Within GFN1-xTB (tight binding), neutral Ge on the Sn site (next to 2 C) in Sn₂Si₆C₅Ge₃ [Pm] (32 atoms per supercell) is found to have a DOS within ~0.4 eV of EF of 0.132 states/eV per atom. Within HISS, Ta3Sn [Pm-3n] is found to have a DOS within ~0.4 eV of EF of 0.717 states/eV per atom. A neutral missing Ge atom (next to 4 Cu and 4 Ta) in TaCuGe₂ [P4/nmm] (32 atoms per supercell) was studied in DFT-r2SCAN, where its DOS within ~0.4 eV of EF equals 0.265 states/eV per atom. Within DFT-r2SCAN, ZrCoGa [P-62m] is found to have a DOS within ~0.4 eV of EF of 0.674 states/eV per atom. An O-for-N substitution (next to 3 Hf and 3 Mo) in HfZrMoN₃ [P6₃mc] (1 out of 24) was studied in DFT-r2SCAN, where its DOS within ~0.4 eV of EF equals 0.412 states/eV per atom. Br substituting for S in 2H-NbS2 [P63/mmc] (2.78% Br) was studied in DFT-HSE06 (remark: doubtful: the cells may differ in a second way, such as a distortion that only some of them made, so their differences needn't come from the stated change), where its DOS within ~0.4 eV of EF equals 0.448 states/eV per atom. Ba₃CaRu₂O₉ [P3̄m1] was studied in HSEsol, where its DOS within ~0.4 eV of EF equals 0.378 states/eV per atom. Within DFT-HSE06, Cr₃Ir [Pm3̄n] is found to have a DOS within ~0.4 eV of EF of 0.872 states/eV per atom.